We ran PET-MAD (a learned potential, unrelaxed) on Al in a void of the film (site 1, with 3 Ti and 5 Ge as neighbours) at a contact of amorphous Ti0.50Ge0.50 on Ge, sample 1 and found that its ΔE_seg (bulk reference) is 0.0287 eV.